DFT results

Si dangling bond (backed by two Si and one Ge) with added Cl near the interface of HfO2/SiO2 on Si0.75Ge0.25(001) strained to Si, depth 0.5 Å in Si0.75Ge0.25 from interface 1, upper Si0.75Ge0.25(001)/SiO2 interface
functional: DFT-HSE06
remark: one site in one model; shallow levels aren't counted; a lower structure may be missing
stable charge across the gap of Si0.75Ge0.25: 0.00 e

cyclo[CH(SiCl2)CHCHCHCH]* → C5H5* + SiCl2* on the Si-terminated PtSi(011) surface (b < a < c)
functional: harmonic transition-state theory on r2SCAN+rVV10//rev-vdW-DF2
remark: the same calculation in rev-vdW-DF2 missed its lab check on barriers
log10 of the forward rate constant in s⁻¹ (200 °C): -2.8
log10 of the forward rate constant in s⁻¹ (300 °C): 0.1
log10 of the forward rate constant in s⁻¹ (400 °C): 2.1
log10 of the backward rate constant in s⁻¹ (300 °C, per site at unit coverages): 5.3

elementary step C2H5* + O* → CH3CH* + OH* on W(110)
functional: rev-vdW-DF2
remark: not checked against measurements
reaction energy (each species adsorbed separately): 0.80 eV

Ruddlesden-Popper-type Sr3Ti2O7 with 2 La and 2 Al substituting for Sr and Ti, respectively, per 2 formula units, lowest arrangement found, stress-free, space group Cmcm
functional: r2SCAN+rVV10
remark: not checked against measurements
mean bond length of Sr: 2.656 Å
shortest bond of Sr: 2.463 Å
effective coordination number of Sr: 8.8
largest displacement of Sr from its ideal site: 0.05 Å
mean bond length of La: 2.679 Å
shortest bond of La: 2.664 Å

Au single atom on suspended monolayer h-BN with a single V_N defect
functional: HSE06+rVV10 on r2SCAN+rVV10 geometries
remark: the same calculation in r2SCAN+rVV10 missed its lab check
binding energy (at its deepest site, against the free atom, positive if bound): 3.36 eV
energy relative to the free atom (at the transition state for passing through): 0.18 eV
energy relative to an adatom on the pristine sheet (at its deepest site): -3.04 eV
energy relative to an adatom on the pristine sheet (at the transition state for passing through): 0.51 eV

wurtzite-type Al0.67Sc0.33N(0001) capacitor with Al-terminated CoAl(001) electrodes at zero bias, 8-cation-layer monodomain film, minority cations ordered in zigzag chains, sharp interfaces, CsCl-structure CoAl electrodes strained to the film lattice
functional: LDA on r2SCAN+rVV10 geometries
remark: the same calculation in HSE06 missed its lab check; sensitive to spin
electron barrier (interface that the polarization points away from): 0.37 eV
electron barrier (interface that the polarization points toward): 1.16 eV
hole barrier (interface that the polarization points away from): 2.48 eV
hole barrier (interface that the polarization points toward): 1.69 eV

a-HfO2 (6.7 OH/nm²), reaction [C2H2N3]* + Hf(NMe2)4 → NMe2* + [C2H2N3]Hf(NMe2)3* (Hf(NMe2)4 = tetrakis(dimethylamido)hafnium) at a full inhibitor layer of 1,2,4-triazole (bound by triazole + OH* → C2H2N3* + H2O; 4.2 per nm²), less one molecule per cell,, at a gas pressure of 10 Pa, in a 1.19 nm² simulation cell
functional: transition-state theory on HSE06-D3(BJ)//r2SCAN+rVV10
remark: not checked against measurements; from a constrained structure, not a true saddle; one patch of a glass that a learned potential made; with estimated vibrations
log10 of the rate constant of the reaction from the adsorbed state in s⁻¹ (250 °C): 2.4

one copper adatom on a 1×1 commensurate tungsten overlayer two atomic layers thick on Ta(110)
functional: r2SCAN+rVV10
remark: not checked against measurements; the added element's arrangement is assumed
hopping diffusion barrier in the easiest direction: 0.370 eV

breakdown of CHCHCHC already adsorbed on Co/Si-terminated CoSi(100) into CHCHC* and CH*
functional: harmonic transition-state theory on rev-vdW-DF2
remark: this method missed its lab check on barriers
log10 of the forward rate constant in s⁻¹ (200 °C): -1.8
log10 of the forward rate constant in s⁻¹ (300 °C): 0.9
log10 of the forward rate constant in s⁻¹ (400 °C): 2.8
log10 of the backward rate constant in s⁻¹ (300 °C, per site at unit coverages): 5.3

Si0.5Ge0.5(100)-(2×1) with one H per dimer atom, etch step (*Ge)2(*SiH)GeH + Cl2(g) → (*Ge)(*SiH)GeHCl + *GeCl (Cl2 breaking the Ge-Ge back bond), simulation cell with a 1.22 nm² cross-section parallel to the surface
functional: r2SCAN+rVV10
remark: one random arrangement of the alloy
zero-point correction to the adsorption energy before reaction: 0 eV
zero-point correction to the reaction energy (from the separated reactants to the product): 0.03 eV

alpha-Al2O3 (space group R-3c), Cr on Al's site, neutral, 3 unpaired electrons, 1e20 defects/cm³, averaged over directions
functional: r2SCAN + T-matrix and Boltzmann transport
remark: this method missed its lab check; leaves out scattering by the defect's spin or reorientation
reduction of the lattice thermal conductivity at 300 K: 5.9 %
added thermal resistivity at 300 K: 1.6 m K/kW

coherent epitaxial Re film on Pt(110), 2 atomic layers
functional: r2SCAN+rVV10
remark: the program warned about an electronic state; the slab's magnetism may be an artefact
work function: 4.60 eV
shortest distance from the first layer to substrate Pt: 2.74 Å
Bader charge per atom of the first layer: 0.34 e
magnitude of the top layer's Hirshfeld spin moment per atom: 0.02 μB
top layer's d-band centre relative to the Fermi level: -0.87 eV

a-InGaO (In:Ga = 1:1), Ga atom (bonded to 5 O; 3.53 Å from the defect) at interstitial H (charge -1; as H on metal; nearest metals In at 1.9 Å, In at 2.0 Å, Ga at 2.6 Å, In at 2.9 Å and Ga at 3.4 Å)
functional: HSE06 on r2SCAN geometries
remark: such values missed their lab check; a learned potential made the glass; usually not the lowest form at this charge; includes a lasting rearrangement of the glass
quadrupole coupling C_Q of ⁷¹Ga: -19.8 MHz

amorphous In-Ga-Zn-O (In:Ga:Zn = 2:1:3), O atom (bonded to 2 In and 1 Ga; 2.95 Å from the defect) at an O vacancy holding one H (charge +1; as H on metal; the missing O was bonded to 1 In, 1 Ga and 2 Zn; nearest metals Ga at 1.8 Å, Zn at 2.0 Å, Zn at 2.4 Å, In at 2.6 Å and Zn at 3.5 Å)
functional: DFT-r2SCAN
remark: such values missed their lab check; a learned potential made the glass; the sign means little, as η is near 1
quadrupole coupling C_Q of ¹⁷O: -4.23 MHz
field-gradient asymmetry η: 0.99

H-covered GaP(001)-2×2, neutral As atom on P's site, one H on each dimer, 1.18 nm² cell
functional: rev-vdW-DF2//r2SCAN+rVV10
remark: r2SCAN+rVV10 missed its lab check
segregation energy from the ninth atomic layer to the top atomic layer (a covered site) (negative if favourable): 0.10 eV
segregation energy from the ninth atomic layer to the top atomic layer (a threefold site next to one anion) (negative if favourable): -0.31 eV
segregation energy from the ninth atomic layer to the third atomic layer (negative if favourable): -0.16 eV
segregation energy from the ninth atomic layer to the fifth atomic layer (negative if favourable): -0.02 eV
segregation energy from the ninth atomic layer to the seventh atomic layer (negative if favourable): -0.03 eV

free pair of neutral titanium and yttrium atoms, ΔE = E_pair − ΣE_atom, lowest electronic state identified
functional: scalar-relativistic LDA
remark: not checked against measurements
interaction energy (1.2 Å apart): 46.90 eV
interaction energy (1.3 Å apart): 28.87 eV
interaction energy (1.4 Å apart): 17.12 eV
interaction energy (1.5 Å apart): 9.313 eV
interaction energy (1.6 Å apart): 4.287 eV
interaction energy (1.8 Å apart): -0.645 eV